Relaxed structures from a DFT study of an In vacancy near the interface of Al2O3 on cation-terminated In0.5Ga0.5As(001)

They can include metastable forms and reference structures, such as a clean host or a free molecule. Learned potentials proposed many of the starting structures, and made any amorphous part.

A periodic cell (Al116As96Ga56H4In55O196, charge -3), relaxed in HSE06:
523
Lattice="11.849 11.7451 0 -11.849 11.7451 0 0.4268 0.5867 31.418" pbc="T T T"
In -5.344 17.395 0.044
Ga -2.766 3.14 0.095
In -5.334 5.659 0.051
O -3.976 10.581 0.136
O 7.871 10.58 0.137
In -11.341 11.845 0.113
In 0.501 11.831 0.126
Ga -2.774 14.877 0.085
Ga 2.687 3.315 0.26
In -0.435 6.628 0.292
Ga 2.681 15.055 0.266
In -0.443 18.356 0.289
In -5.705 11.794 0.478
In 6.139 11.79 0.482
Ga -8.914 9.161 0.863
Ga 2.931 9.158 0.866
Ga -2.877 9.27 0.868
Ga 8.963 9.263 0.865
As 4.4 4.748 1.531
As 4.405 16.488 1.536
As -1.587 4.717 1.666
As -4.19 13.545 1.664
As 7.654 13.547 1.666
As -1.582 16.441 1.664
As -4.298 7.458 1.786
As 1.551 7.47 1.841
As -4.319 19.205 1.779
As 1.554 19.207 1.828
As -1.288 10.758 1.905
As 10.554 10.764 1.892
As -10.154 13.427 1.851
As 1.708 13.411 1.852
As -7.403 10.617 2.03
As 4.434 10.624 2.033
In -5.906 15.011 3.087
In 5.946 15.011 3.107
In 0.065 3.249 3.152
Ga 3.112 6.083 3.225
Ga 9.035 12.111 3.249
In 0.05 14.935 3.154
Ga 3.113 17.823 3.217
Ga -2.916 6.094 3.304
In -5.814 8.97 3.327
In 5.996 8.959 3.325
Ga -2.812 12.106 3.257
Ga -2.946 17.808 3.264
In 0.099 20.853 3.327
In 0.1 9.109 3.372
Ga -8.824 12.094 3.415
Ga 3.002 12.071 3.453
As 7.646 10.538 4.643
As 1.703 16.359 4.646
As -1.523 1.852 4.725
As -4.306 4.627 4.709
As 1.683 4.668 4.673
As -7.489 7.588 4.746
As -1.521 7.581 4.742
As -4.172 10.529 4.658
As -7.369 13.549 4.726
As 4.48 13.543 4.734
As -4.309 16.362 4.702
As -1.529 19.315 4.688
As 4.329 7.6 4.761
As -10.151 10.541 4.803
As -1.501 13.544 4.754
As 1.697 10.532 4.851
In -5.779 11.997 6.133
In 0.113 17.853 6.128
In 0.059 0.322 6.169
Ga 3.057 3.238 6.169
Ga -2.888 3.254 6.23
In -5.835 6.144 6.201
In 5.978 6.126 6.166
In 0.205 6.248 6.249
Ga -8.796 9.079 6.249
Ga 8.969 9.068 6.156
In 6.035 11.978 6.165
Ga -2.91 14.944 6.197
Ga 3.036 14.93 6.204
Ga 2.957 8.997 6.348
Ga -2.783 9.162 6.254
In -0.029 11.93 6.288
As 1.68 1.764 7.635
As -1.498 4.741 7.628
As -4.223 7.62 7.623
As 7.586 7.617 7.622
As -7.395 10.559 7.643
As 4.414 10.559 7.644
As 10.327 10.555 7.618
As 1.681 13.438 7.637
As 7.607 13.471 7.65
As -1.499 16.414 7.625
As 4.406 16.415 7.647
As 4.392 4.689 7.656
As -4.224 13.444 7.66
As 1.668 19.33 7.651
As 1.471 7.824 7.898
As -1.315 10.304 7.862
Ga 2.965 6.228 9.012
Ga -2.785 11.898 9.018
In 0.079 3.258 9.098
In -5.803 9.075 9.11
In 5.974 9.075 9.108
Ga -8.791 12.03 9.082
Ga 8.973 12.01 9.119
In -5.839 14.946 9.076
In 0.079 14.9 9.096
In 6.011 14.951 9.119
Ga -2.872 17.89 9.07
Ga 3.051 17.87 9.117
In 0.061 20.822 9.086
Ga -2.78 6.256 9.169
Ga 2.967 11.922 9.187
As -1.317 7.85 10.337
As 1.458 10.309 10.282
As -4.212 4.708 10.536
As -10.186 10.552 10.539
As -4.231 16.426 10.546
As 1.658 4.746 10.557
As 4.396 7.582 10.564
As -4.208 10.527 10.573
As 7.603 10.528 10.571
As -1.496 13.416 10.567
As -7.439 13.499 10.564
As 4.397 13.478 10.554
As 10.353 13.488 10.57
As 1.657 16.42 10.559
As -1.51 19.338 10.571
As 4.434 19.328 10.569
In 0 6.274 11.941
Ga -2.806 8.952 11.937
Ga 2.921 9.13 11.86
In 0.177 11.873 11.927
Ga -2.861 3.253 12.012
Ga 3.013 3.259 11.968
In 6.03 6.158 12.026
Ga 8.954 9.043 12.027
In -5.787 12.034 11.98
In 11.936 12.012 12.047
In 6.03 12.051 12.013
Ga -2.842 14.94 11.976
Ga 3.033 14.951 12.001
Ga 3.015 20.788 11.965
In -5.786 6.138 12.06
In 0.093 17.881 12.061
As 4.376 10.504 13.327
As -7.445 10.519 13.351
As -1.53 10.488 13.44
As 1.636 13.511 13.44
As 1.659 1.819 13.47
As -1.468 4.693 13.498
As 4.417 4.667 13.469
As 1.661 7.649 13.491
As 10.318 10.499 13.488
As -4.222 13.542 13.472
As 7.628 13.55 13.477
As -1.491 16.384 13.524
As 4.418 16.405 13.477
As 1.665 19.383 13.541
As -4.18 7.582 13.559
As -4.205 19.318 13.567
Ga -8.773 12.02 14.748
Ga 3.073 12.01 14.738
In 5.967 9.14 14.848
Ga 3.032 6.143 14.889
In -5.846 9.131 14.854
Ga -2.842 12.014 14.851
Ga 8.984 12.042 14.886
Ga 3.061 17.863 14.928
In 0.081 3.252 15.04
Ga -2.83 6.061 15.042
In -0.038 8.999 14.984
In -5.871 14.946 14.961
In 0.092 14.939 15.037
In 5.976 14.942 14.979
Ga -2.828 17.803 15.049
In -0.036 20.747 15.033
As -10.253 10.707 16.214
As 1.588 10.699 16.203
As -4.392 10.758 16.293
As 7.444 10.753 16.293
As -7.331 13.236 16.321
As 4.513 13.225 16.322
As 4.493 7.572 16.359
As 4.507 19.322 16.366
As 1.767 4.708 16.466
As -1.482 13.345 16.465
As 10.372 13.371 16.465
As -4.214 16.285 16.517
As 7.64 16.282 16.52
As 1.759 16.431 16.466
As -1.452 7.452 16.647
As -1.454 19.189 16.66
Ga 2.89 9.057 17.396
Ga 2.9 20.801 17.402
Ga -3.088 9.103 17.48
Ga 8.755 9.104 17.481
Ga -8.772 14.667 17.619
Ga 3.08 14.655 17.625
In -5.433 6.446 17.778
In 6.403 6.451 17.772
In 0.408 0.526 17.982
In 0.417 12.258 17.98
Ga -2.975 14.569 17.983
Ga 8.866 14.575 17.991
O 1.544 7.989 18.169
In -5.749 12.141 18.247
O 1.544 19.737 18.165
In 0.475 6.194 18.256
In 6.095 12.145 18.252
In 0.496 17.929 18.264
O -4.459 8.151 18.389
O 7.387 8.152 18.388
O 1.633 2.131 18.586
O 1.633 13.871 18.591
O -3.995 13.243 18.923
O 7.853 13.241 18.926
O -7.506 15.079 18.95
H -2.214 3.7 19.029
O 4.343 15.079 18.954
H -2.211 15.446 19.02
O -9.006 10.013 19.092
O 2.841 10.014 19.091
O -3.076 10.148 19.116
O 8.772 10.148 19.115
O 3.402 6.022 19.519
O 3.396 17.766 19.522
Al 1.386 8.979 19.592
O -7.472 12.445 19.602
O 4.373 12.446 19.606
Al 1.386 20.724 19.592
Al -4.607 9.29 19.745
Al 7.24 9.291 19.745
O -6.097 10.242 19.679
O 5.751 10.246 19.679
O 0.738 4.637 19.75
Al 4.606 4.838 19.789
O 0.741 16.377 19.756
Al 4.602 16.584 19.791
O -5.756 17.577 19.781
O 6.089 17.578 19.784
O -0.302 9.354 19.86
O -0.187 11.779 19.912
O 11.661 11.779 19.912
O -0.302 21.098 19.858
Al 1.181 2.974 20.064
Al -1.632 10.636 20.113
Al 10.217 10.636 20.113
Al -7.775 10.787 20.137
Al 4.07 10.787 20.136
Al 1.182 14.714 20.068
O -0.035 6.974 20.473
O -0.029 18.717 20.472
Al -7.441 13.997 20.567
Al 4.407 13.997 20.572
Al -3.803 13.228 20.738
Al 8.045 13.227 20.74
O -0.341 2.506 20.834
O -0.342 14.25 20.837
O -5.539 13.961 20.9
O 6.309 13.962 20.903
Al 3.13 6.814 20.995
O 2.304 8.324 20.956
Al 3.129 18.559 21
O 2.304 20.07 20.956
O 2.628 2.941 21.088
O -2.242 12.238 21.105
O 9.607 12.237 21.106
O 2.628 14.685 21.092
Al 0.487 5.525 21.231
O -4.619 8.207 21.191
O 7.23 8.208 21.19
Al 0.488 17.268 21.235
Al -5.618 6.712 21.348
Al 6.231 6.711 21.345
Al -0.802 8.35 21.341
Al -0.801 20.093 21.34
O -2.223 9.541 21.407
O -7.062 15.773 21.377
O 4.786 15.774 21.38
O -2.222 21.284 21.404
O -3.241 14.844 21.499
O 8.607 14.844 21.5
Al -0.383 12.575 21.591
Al 11.465 12.577 21.592
O -8.625 10.633 21.798
O 3.223 10.634 21.798
Al -1.514 3.286 21.948
O -4.462 11.944 21.922
O 7.387 11.945 21.924
Al -5.1 15.438 21.905
Al 6.749 15.438 21.907
O 2.151 5.665 21.987
O 4.587 6.932 21.981
Al -1.515 15.03 21.95
O 2.151 17.41 21.991
O 4.587 18.677 21.984
O -0.855 4.916 22.227
O -7.505 12.956 22.171
O 4.344 12.956 22.175
O -0.856 16.66 22.228
Al 3.102 4.09 22.43
O -10.57 12.676 22.381
O 1.279 12.677 22.383
Al 3.103 15.834 22.434
O -4.88 17.189 22.351
O 6.969 17.189 22.352
O -1.917 7.397 22.474
Al -3.319 8.555 22.486
O 0.378 9.046 22.533
Al 2.194 9.259 22.467
O -1.917 19.141 22.472
Al -3.319 20.299 22.485
O 0.378 20.791 22.531
Al 2.194 21.005 22.468
Al -5.823 12.847 22.601
Al 6.025 12.848 22.605
Al -2.822 11.494 22.789
Al 9.027 11.496 22.791
Al -8.94 12.126 22.808
Al 2.907 12.125 22.811
O -0.936 11.439 22.996
O 10.913 11.439 22.996
O -0.807 2.35 23.277
O -0.808 14.098 23.281
O -5.278 14.444 23.352
O 6.571 14.445 23.355
Al -1.531 6.033 23.485
Al -1.532 17.778 23.487
O 1.643 3.75 23.609
O 2.921 8.108 23.627
O 1.643 15.495 23.611
O 2.92 19.852 23.629
O 4.189 4.766 23.692
O -3.262 9.965 23.654
O 8.589 9.965 23.653
O 4.189 16.51 23.696
Al 1.057 2.068 23.781
Al 3.841 6.569 23.793
O -4.211 7.693 23.831
Al -0.005 10.228 23.808
Al 1.055 13.813 23.782
Al 3.841 18.313 23.797
O -4.21 19.438 23.831
Al -0.006 21.973 23.808
Al -4.529 5.99 24.037
O -2.953 12.894 23.951
O 8.896 12.897 23.952
Al -4.531 17.736 24.036
O 1.824 10.331 24.066
O 1.823 22.075 24.066
O -2.86 5.184 24.246
O -2.861 16.929 24.246
O -0.067 6.361 24.445
O -5.631 12.211 24.373
O 6.219 12.212 24.376
O -9.02 13.034 24.355
O 2.829 13.034 24.358
O -0.067 18.106 24.445
Al -4.459 13.515 24.578
Al 7.39 13.517 24.581
Al 1.216 5.11 24.723
O 5.304 6.823 24.735
Al 1.216 16.855 24.726
O 5.303 18.568 24.738
Al -1.509 13.447 24.925
Al 10.341 13.447 24.924
Al -3.641 8.95 25.087
Al 2.43 8.977 25.088
Al 8.209 8.951 25.086
Al 2.429 20.722 25.09
O 0.272 1.46 25.236
O 2.657 5.948 25.243
O -0.792 9.569 25.233
O 0.271 13.204 25.237
Al -6.786 16.426 25.243
Al 5.065 16.426 25.246
O -5.024 16.547 25.241
O 6.827 16.547 25.243
O 2.657 17.693 25.246
O -0.792 21.315 25.234
O -5.464 9.56 25.395
O 6.386 9.561 25.393
O -2.342 7.579 25.555
O -2.342 19.325 25.554
Al -3.287 4.156 25.728
Al -0.42 7.776 25.706
Al -3.288 15.9 25.728
Al -0.42 19.521 25.706
O -1.58 3.378 25.813
O -1.581 15.123 25.817
Al -6.424 8.173 25.895
Al 5.426 8.174 25.89
Al -5.727 11.245 25.862
Al 6.122 11.245 25.865
Al -8.123 13.227 25.88
Al 3.726 13.227 25.882
O -3.971 14.269 26.029
O 7.878 14.271 26.033
O -7.206 14.8 25.964
O 4.645 14.799 25.967
O 1.273 8.32 26.208
O 3.754 8.765 26.209
O 1.273 20.065 26.21
O 3.753 20.511 26.211
O 1.062 4.316 26.309
O -2.068 12.263 26.3
O 9.782 12.263 26.3
O 1.063 16.061 26.311
O -7.23 11.836 26.537
O 4.619 11.835 26.539
O -3.225 9.718 26.675
O 8.624 9.718 26.676
Al -1.531 10.521 26.692
Al 10.319 10.521 26.693
Al 0.775 1.059 26.838
Al 0.776 12.803 26.838
O 4.545 5.383 26.9
O 4.547 17.127 26.904
Al 2.641 5.12 27.014
Al 2.642 16.864 27.017
Al -0.391 3.675 27.108
O -0.687 6.58 27.061
Al -2.451 6.673 27.061
O -5.258 7.488 27.085
O 6.59 7.49 27.082
O 0.283 11.186 27.063
O -9.422 13.244 27.12
O 2.427 13.244 27.122
Al -0.39 15.417 27.11
O -0.688 18.324 27.06
Al -2.451 18.418 27.06
O 0.282 22.933 27.064
O -4.861 12.067 27.219
O 6.988 12.069 27.22
O -3.128 5.078 27.26
O -3.132 16.825 27.258
Al -3.362 13.066 27.391
Al 8.489 13.065 27.391
Al 2.632 8.106 27.593
Al 2.631 19.851 27.594
Al -6.983 15.433 27.734
Al 4.867 15.431 27.737
O -0.265 2.071 27.877
O -0.264 13.813 27.878
O 1.943 6.468 27.977
Al -4.195 8.869 28.022
Al 7.654 8.869 28.023
O 1.943 18.213 27.979
Al 5.609 6.36 28.132
Al 5.612 18.102 28.135
O 3.12 3.826 28.203
O -0.996 9.467 28.201
O 3.12 15.571 28.205
O -0.997 21.214 28.204
O 4.188 7.579 28.407
O -5.771 9.719 28.431
O 6.078 9.721 28.431
Al -6.398 12.138 28.361
Al 5.449 12.136 28.363
O 4.188 19.323 28.407
Al 0.286 6.22 28.458
O -2.967 7.495 28.464
O -6.917 13.862 28.465
O 4.932 13.86 28.469
O -3.163 14.459 28.515
O 8.702 14.457 28.517
O -5.599 16.4 28.485
O 6.255 16.396 28.484
Al 0.285 17.963 28.457
O -2.967 19.241 28.463
Al 0.41 10.405 28.606
Al 0.408 22.154 28.608
O -0.064 4.505 28.694
O 2.004 9.536 28.679
Al -3.864 16.012 28.731
Al 7.991 16.009 28.735
O -0.064 16.248 28.696
O 2.002 21.283 28.681
Al -8.745 13.714 28.76
Al 3.103 13.712 28.763
O -2.567 12.119 28.866
O 9.279 12.116 28.865
O -8.103 11.915 29.138
O 3.745 11.914 29.139
Al -1.16 13.094 29.267
Al 10.679 13.104 29.265
Al -6.628 8.58 29.427
Al 5.22 8.582 29.426
Al -1.838 8.5 29.455
O -3.375 9.554 29.479
O 8.472 9.552 29.482
Al -1.839 20.244 29.455
O -0.381 7.21 29.684
O -0.021 11.737 29.737
O -0.382 18.954 29.682
O -0.026 23.488 29.737
O -5.652 7.129 29.758
O 6.2 7.133 29.754
Al -8.788 10.49 29.764
Al 3.06 10.488 29.766
Al -3.744 11.2 29.796
Al 8.102 11.199 29.797
O -5.31 12.045 29.841
O 6.538 12.046 29.844
O 1.731 2.124 29.907
O 1.731 13.869 29.911
Al 0.662 3.536 30.035
Al 0.661 15.277 30.038
O -3.536 4.776 30.45
O -3.537 16.524 30.445
O -0.943 2.677 30.555
O -7.643 9.391 30.58
O 4.208 9.391 30.582
O -0.946 14.419 30.551
H -7.718 14.973 30.692
H 4.133 14.986 30.693
O 1.519 4.641 31.071
O 1.513 16.385 31.077
O -1.411 8.806 31.178
O -9.671 10.785 31.248
O 2.176 10.78 31.248
O -1.415 20.543 31.182
